Ru$_3$RhAl$_4$ (P4/mmm) (ordered, space group P4/mmm, 50% unlike pairs) was studied in LAK (remark: doubtful: it includes the strain energy of another functional's geometry), where its energy relative to the Im-3m order equals -3.080 meV/atom.